DFT results

crystal	space group	case	theory	remark	result
Co₂InGe₂	P3̄m1, No. 164	-	hybrid DFT (HSE06)	-	E_form 0.18 eV per atom
Mn₂FeGe	F4̄3m, No. 216	-	PET-OMat-S (machine-learned potential)	-	V/N 11.6 A^3/atom
TiO	P-62m	-	GFN1-xTB (tight binding)	-	softest optical mode frequency at q = 0 (negative if unstable) 179.5 1/cm
TaNb3Ti2C3	P3m1	-	DFT (PBEsol)	-	V/N 13.4 A^3/atom
La₂TiInO₆	R3̄, No. 148	-	CAM-B3LYP	-	computed energy gap 5.98 eV
Ge₂HfO₄	P4₂/mbc, No. 135	-	N12	doubtful: it includes the strain energy of another functional's geometry	E_form -2.14 eV per atom
Ba3FeBi2O9	P-3m1	+6.75% shear strain between [11-20] and [1-100]	DFT (r2SCAN)	without LO-TO splitting	highest Γ-point phonon frequency 535 1/cm
CoNiFe	Imm2, No. 44	-	DFT (PBEsol)	-	V/N 10.7 A^3/atom
TaVIr6Al4	I4/mmm	-	AM05	-	V/N 13.7 A^3/atom
Rb₂NaInICl₃	Pm, No. 6	-	DFT (r2SCAN)	-	me* 0.77 mₑ
CdZn3S3Te	P3m1	-	PET-MAD-S 1.6 (machine-learned potential)	-	E_form -0.81 eV per atom
TaNb₂Au₆	R3̄m, No. 166	-	DFT (PBEsol)	-	density of states within about 0.2 eV of the Fermi energy 0.294 states/eV per atom
W₄C₃	Cmmm, No. 65	-	r2SCAN+SOC	-	V/N 11.2 A^3/atom
MoPt₂	Immm, No. 71	-2% uniaxial deformation along [010]	HSEsol+SOC	-	density of states within about 0.2 eV of the Fermi energy 0.464 states/eV per atom; average Fermi velocity 6.225 10⁵ m/s; energy difference ΔE with respect to the unstrained lattice 6.049 meV atom⁻¹; σ_uniaxial (tensile > 0) -6.370 GPa
Cs₂AgAuTe₂	P6̄m2, No. 187	+1% uniaxial deformation along [0001]	DFT-LDA	-	energy difference ΔE with respect to the unstrained lattice 0.353 meV atom⁻¹; σ_uniaxial (tensile > 0) 0.340 GPa
Ga2B5As2Sb5	R3m	-	MACE-MPA-0 (machine-learned potential)	doubtful: it relaxed to a cell whose proportions differ from the given one's by over 8%	softest optical mode frequency at q = 0 (negative if unstable) 25.00 1/cm
Be₄CdTe₅	I4̄m2, No. 119	-	DFT (r2SCAN)	-	me* 0.38 mₑ
GaAlNP	R3m, No. 160	(0001)-plane biaxial strain: -1%	MACE-MPA-0 (machine-learned potential)	-	V/N 15.7 A^3/atom
In2BiSbTe4	P2/m	-	DFT (PBEsol)	-	V/N 31.5 A^3/atom
tungsten triselenide (WSe₃)	P2₁/c, No. 14	-	vdW-DF2	-	density of states within about 0.4 eV of the Fermi energy 0.403 states/eV per atom
ZrRuTe	F4̄3m, No. 216	-	DFT (PBEsol)	doubtful	average electronic part of the relative permittivity 17.21; directionally averaged long-wavelength refractive index 4.149
TiSnS₂Te₂	P3m1, No. 156	-	rVV10	-	elastic constant C33 30.20 GPa; elastic constant C44 4.39 GPa; Poisson's ratio (Voigt–Reuss–Hill average) 0.358
ScNbV₄	F4̄3m, No. 216	-	DFT (PBEsol)	doubtful: the average over energy may be far from the value at the Fermi level itself, and can even change the other way	density of states within about 0.2 eV of the Fermi energy 2.006 states/eV per atom
Ag2Al2S2TeSe	P1	-	PET-OMAD-S (machine-learned potential)	without LO-TO splitting	highest Γ-point phonon frequency 415 1/cm